Computed values

r2SCAN+rVV10 run on InGe3SbTe5 (space group R3m, rhombohedral) (remark: without spin-orbit coupling) finished: computed bandgap = 0.11 eV